Simulation summary

We ran r2SCAN on BaSi6N8 in Imm2 (+0.5% biaxial strain in the (100) plane) and found that its effective mass of electrons is 1.11 m0.
When orthorhombic LiSi₂N₃ in Cmc2₁, #36 is calculated with LDA (remark: without LO-TO splitting), the ω_max(Γ) is 1072 1/cm.